First-principles data

| Formula | Space group | Theory | Formation energy [eV per atom] |
|---|---|---|---|
| orthorhombic Au1 Y2 | Pnma, No. 62 | r²SCAN | -0.71 |
| hexagonal Ac1 I6 Pr1 | P6̄, No. 174 | r2SCAN+rVV10 | -1.74 |
| tetragonal Cl6 H8 Mo1 N2 | I4/mmm, No. 139 | r2SCAN+rVV10 | -0.88 |
| orthorhombic As2 Ca1 Cd1 K2 | Ibam, No. 72 | HSEsol | -0.73 |